r2SCAN meta-GGA gives interstitial C in ThCo3Si2 in P6/mmm a binding energy (BE) of one additional C atom of -1.72 eV, a volume change on inserting one C atom of 8.4 Å3 and a Δμ_tot of the cell upon incorporation of a single C atom of 0.76 μ_B.

r2SCAN meta-GGA gives a C(i) center in V3Pd25In4 in Fm-3m a binding energy (BE) of one additional C atom of 1.68 eV, a volume change on inserting one C atom of 1.7 Å3 and a Δμ_tot of the cell upon incorporation of a single C atom of -2.78 μ_B.

r2SCAN meta-GGA gives a C(i) center in TaNi12Ge3 in P4/mmm a binding energy (BE) of one additional C atom of -1.60 eV.

DFT (PBEsol) gives a C(i) center in Ni4GaGe3 in Pm a binding energy (BE) of one additional C atom of -2.80 eV, a volume change on inserting one C atom of 9.4 Å3 and a Δμ_tot of the cell upon incorporation of a single C atom of 0.00 μ_B.

r2SCAN meta-GGA gives interstitial C in PrPt5 in P6/mmm (remark: 4f moments left out) a binding energy (BE) of one additional C atom of -2.24 eV, a volume change on inserting one C atom of 16.8 Å3 and a Δμ_tot of the cell upon incorporation of a single C atom of 0.00 μ_B.

r2SCAN meta-GGA gives a C(i) center in ScHf5Pd16Si7 in P4/mmm a binding energy (BE) of one additional C atom of 1.76 eV, a volume change on inserting one C atom of -0.3 Å3 and a Δμ_tot of the cell upon incorporation of a single C atom of 0.00 μ_B.